At the the study of a defect in DD-RSH-CAM (with r²SCAN+rVV10's lattice and size correction) level, an O_i center in InAsS3 (Cmc2_1, #36) shows a DD-RSH-CAM acceptor transition level of the defect relative to the valence band maximum of 1.32 eV and a deepest defect level from the nearest band edge (DD-RSH-CAM) of 0.17 eV.
At the the study of a defect in DD-RSH-CAM (with r²SCAN+rVV10's lattice and size correction) level, Br vacancy in elpasolite Cs2NaYBr6 (Fm-3m) shows a DD-RSH-CAM acceptor transition level of the defect relative to the valence band maximum of 6.13 eV, a deepest defect level from the nearest band edge (DD-RSH-CAM) of 1.82 eV and a DD-RSH-CAM donor ionisation energy E_CBM − ED of the anion vacancy of 1.82 eV.
At the the study of a defect in DD-RSH-CAM (with r²SCAN's lattice and size correction) level, a H_i center in 4H-SiC shows a DD-RSH-CAM acceptor transition level of the defect relative to the valence band maximum of 1.94 eV, a deepest defect level from the nearest band edge (DD-RSH-CAM) of 1.41 eV, a Hi donor transition level below the CBM, calculated with DD-RSH-CAM of 1.41 eV and an E_f(H_i⁺) at the VBM (DD-RSH-CAM, relative to H2 gas) of 1.22 eV.
According to the study of a defect in DD-RSH-CAM (with r²SCAN+rVV10's lattice and size correction), a V_Cl center in Cs2LiTbCl6 (Fm-3m, #225) (remark: 4f levels left out) has a DD-RSH-CAM acceptor transition level of the defect relative to the valence band maximum of 7.16 eV, a deepest defect level from the nearest band edge (DD-RSH-CAM) of 2.08 eV and a DD-RSH-CAM donor ionisation energy E_CBM − ED of the anion vacancy of 2.08 eV.
At the the study of a defect in DD-RSH-CAM (in r²SCAN+rVV10's lattice) level, interstitial O in Ag2ZnSiTe4 (I-4) shows a DD-RSH-CAM acceptor transition level of the defect relative to the valence band maximum of 1.38 eV and a deepest defect level from the nearest band edge (DD-RSH-CAM) of 0.57 eV.
At the the study of a defect in DD-RSH-CAM (with r²SCAN's lattice and size correction) level, a H_i center in orthorhombic AgInS2 shows a DD-RSH-CAM acceptor transition level of the defect relative to the valence band maximum of 2.22 eV and an E_f(H_i⁺) at the VBM (DD-RSH-CAM, relative to H2 gas) of -0.29 eV.
At the the study of a defect in DD-RSH-CAM (on r²SCAN+rVV10's structures) level, a H_i center in Ca6N2Te3 (R-3c, #167) shows a DD-RSH-CAM acceptor transition level of the defect relative to the valence band maximum of 2.46 eV, a deepest defect level from the nearest band edge (DD-RSH-CAM) of 0.82 eV and a Hi donor transition level below the CBM, calculated with DD-RSH-CAM of 0.82 eV.
According to the study of a defect in DD-RSH-CAM (with r²SCAN's lattice and size correction), interstitial H in Zn4Se3S (P-43m) has a DD-RSH-CAM acceptor transition level of the defect relative to the valence band maximum of 2.25 eV, a deepest defect level from the nearest band edge (DD-RSH-CAM) of 0.96 eV, a Hi donor transition level below the CBM, calculated with DD-RSH-CAM of 0.96 eV and an E_f(H_i⁺) at the VBM (DD-RSH-CAM, relative to H2 gas) of 0.17 eV.